Simulation summary

amorphous In-Ga-O with In:Ga = 3:1, In atom (neighbours O at 2.03, 2.10, 2.10, 2.20 and 2.34 Å; nearest metal Ga at 3.19 Å; 2.36 Å from the defect) at an O vacancy (charge +2; the missing O was bonded to 2 In and 2 Ga; nearest metals Ga at 2.2 Å, Ga at 2.3 Å, In at 2.3 Å, In at 2.4 Å and Ga at 3.6 Å); LAK on r2SCAN geometries (remark: such values missed their lab check, which had only other elements; a learned potential made the glass); ¹¹⁵In C_Q -251 MHz; electric field gradient asymmetry parameter 0.66
argutite (GeO2), technetium at the germanium position, charge 0, spin 3/2, about D2h symmetry, nucleus: Ge with 6 O at 1.88 to 1.90 Å, 3.45 Å from the atom with the most spin, mean of 4 alike; HSE06; ⁷³Ge NQCC (eQV_zz/h) 15.8 MHz; asymmetry parameter η 0.41; ∫(ρ↑ − ρ↓) dV over the atom's Voronoi cell 0.004 electrons; local s-channel spin population (PAW-sphere projection) 0.002 electrons; Np↑ − Np↓ in the atom's PAW sphere 0.002 electrons; d-orbital spin population in the atom's PAW sphere 0.001 electrons